Simulation summary

* the gas-phase reaction Mn(thd)2 → Mn(thd) + thd, thd: 2,2,6,6-tetramethyl-3,5-heptanedionato: a collision-limit estimate on r2SCAN-D4//PBE0-D3(BJ) (remark: not checked against measurements) maximum possible log10 k∞ at 200 °C, k∞ in s⁻¹ -26.5, maximum possible log10 k∞ at 300 °C, k∞ in s⁻¹ -18.1, maximum possible log10 k∞ at 400 °C, k∞ in s⁻¹ -12.1
* gas-phase reaction RhCl(PF3)2 → RhCl(PF3) + PF3: a collision-limit estimate on PBE0-D3(BJ) (remark: not checked against measurements; spin-orbit coupling is treated only roughly; a ground state's spin is unsure) maximum possible log10 k∞ at 200 °C, k∞ in s⁻¹ -2.8, maximum possible log10 k∞ at 300 °C, k∞ in s⁻¹ 1.1, maximum possible log10 k∞ at 400 °C, k∞ in s⁻¹ 3.8
* gas-phase reaction Nb(OMe)5 → Nb(OMe)4 + OMe: a collision-limit estimate on r2SCAN-D4//PBE0-D3(BJ) (remark: not checked against measurements) maximum possible log10 k∞ at 200 °C, k∞ in s⁻¹ -21.3, maximum possible log10 k∞ at 300 °C, k∞ in s⁻¹ -14.3, maximum possible log10 k∞ at 400 °C, k∞ in s⁻¹ -9.4
* the gas-phase reaction SbMe2(NEt2) → SbMe2 + NEt2: a collision-limit estimate on CCSD(T)//PBE0-D3(BJ) (remark: not checked against measurements) maximum possible log10 k∞ at 200 °C, k∞ in s⁻¹ -5.0, maximum possible log10 k∞ at 300 °C, k∞ in s⁻¹ -0.8, maximum possible log10 k∞ at 400 °C, k∞ in s⁻¹ 2.2